DFT results

Calculations on C<sub>14</sub>H<sub>4</sub>S<sub>12</sub> in No. 2 with r2SCAN+rVV10 yield a formation energy of 0.32 eV atom⁻¹.
Calculations on lithium iron arsenide (LiFeAs) in No. 129 with HSE06 yield a calculated E<sub>g</sub>^dir of 1.02 eV.
Calculations on Ca2 Nb1 O6 Sc1 in No. 12 with r²SCAN yield an electron DOS mass m<sub>de</sub> of 1.2 m_e, an effective density of states for electrons at T = 300 K of 3.4e+19 per cm³, a CB1–CB2 separation of 0.20 eV, a hole effective mass of 2.3 m_e, a m<sub>h</sub>* (DOS) of 4.1 m_e and an effective DOS N<sub>v</sub> (T = 300 K) of 2.1e+20 per cm³.
With r2SCAN+rVV10, we obtain for As1 Ge1 Te3 in No. 162 a C11 of 77.5 GPa, a C12 of 23.5 GPa, a C13 of 14.0 GPa, a C33 of 27.9 GPa, a C44 of 8.3 GPa and a C15 of 5.0 GPa.
Calculations on the 119Sn nuclear gamma resonance (NGR) spectrum of Au7 Ge2 Sn2 in No. 12 with r²SCAN yield an isomeric shift of Sn referred to CaSnO<sub>3</sub> or SnO<sub>2</sub> of 2.46 mm/s, an electric quadrupole splitting at the tin nucleus of 0.47 mm/s, a V<sub>zz</sub>(Sn) of -5.19 ×10²¹ V/m² and a tin electric field gradient (EFG) asymmetry parameter of 0.75.
With r²SCAN, we obtain for Ag10 In3 in No. 176 a mean Bader effective charge Q<sub>B</sub> of Ag of -0.13 e and a mean Bader effective charge Q<sub>B</sub> of In of 0.43 e.
With r²SCAN, we obtain for Li4 Se8 Tm3 Y1 in No. 166 an energy above the hull (EAH) of 1 meV per atom and a density of 5.76 g/cm^3.
Calculations on Ca3 N2 Sn2 in No. 139 with r²SCAN yield a C11 of 115 GPa, a C12 of 28.9 GPa, a C13 of 42.1 GPa, a C33 of 155 GPa, a C44 of 49.6 GPa and a C66 of 46.1 GPa.
With r²SCAN, we obtain for Ge3 La2 Li2 in No. 63 a per-atom electron population of the occupied La(5d) states of 2.2, an E<sub>F</sub>-referenced center of mass of the occupied La 5d partial DOS of -2.16 eV, a per-atom electron population of the occupied La(4f) states of 0.2, an E<sub>F</sub>-referenced center of mass of the occupied La 4f partial DOS of -1.49 eV, a per-atom electron population of the occupied Ge(4s) states of 1.4 and an E<sub>F</sub>-referenced center of mass of the occupied Ge 4s partial DOS of -8.26 eV.
Calculations on Cu6 F11 O1 in No. 1 with r²SCAN yield a C45 of -0.9 GPa, a C46 of -3.8 GPa and a C56 of -1.3 GPa.
Calculations on LiMoSb2O8 in Cmmm with r2SCAN+U shifted to the HSE06 gap yield an index of refraction for a-polarized light (589 nm) of 2.44, a refractive index for 589 nm light polarised parallel to the b-axis of 2.16 and a real part of the refractive index for E ∥ c at 589 nm of 2.34.
With r2SCAN+rVV10, we obtain for Cs1 Sb1 Se3 Zn1 in No. 11 an average Bader volume per Cs atom of 37.5 Å3, an average Bader volume per Zn atom of 14.3 Å3, an average Bader volume per Sb atom of 22.5 Å3 and an average Bader volume per Se atom of 35.6 Å3.